Simulation summary

1. amorphous InGaZnO₄ cooled from the melt at 270 K/ps, O atom (bonded to 2 In and 2 Zn at 2.04 to 2.37 Å), defect-free, quenched sample 4: HSE06 on r²SCAN geometries (remark: such values missed their lab check; a learned potential made the glass) ¹⁷O C_Q 2.34 MHz